Within PBE, Ga₂B₂N₃P in Cm is found to have an average Ga-site bond length (first coordination sphere) of 1.958 Å.